With HISS, we obtain for the (100) facet of tetragonal Al3AsSb2 (#119) (10.6 Å film) a computed min. direct gap of 1.758 eV.

With DFT-PBEsol, we obtain for the (11-20) facet of trigonal PdNiAuIn2 (#156) (4.4 Å film) a surface energy per unit area of 1.00 J m-2.

With r²SCAN+SOC, we obtain for Cu2SnS2Se (Cmc21) an atomic volume of 21.0 Å³/atom.

With hybrid DFT (HSE06), we obtain for the (110) facet of cubic NbCoGe (#216) (10.0 Å film) a computed electronic band gap of 0.31 eV.

With DFT (LDA), we obtain for the (11-20) facet of rhombohedral LiVSe2 (#160) (6.7 Å film) (remark: doubtful: it includes the strain energy of another functional's geometry) a surface energy per unit area of 1.08 J m-2.

Calculations on O-site Ge (Ge_O) in 2H-ScCuO2 (1 in 16) with vdW-DF2 (remark: doubtful: it includes the strain energy of another functional's geometry) yield a substitution energy E_sub of 7.89 eV.

Calculations on orthorhombic ScMo2AlIn3 (#42) with DFT-PBEsol yield an electronic density of states near the Fermi level (within about 0.4 eV) of 0.566 states/eV per atom, a Hill shear modulus of 63.29 GPa, a modulus of elasticity (Hill average) of 162.9 GPa, a max. Γ phonon freq. (computed cell) of 308.4 cm-1, a mixing energy relative to ScMo2Al4 and ScMo2In4 in the I4/mmm structure of 15.99 meV atom⁻¹ and a VRH Poisson's ratio of 0.287.

Calculations on orthorhombic Ta3Co5 (#65) with PET-OMat-S (machine-learned potential) yield an atomic volume of 13.2 Å³/atom.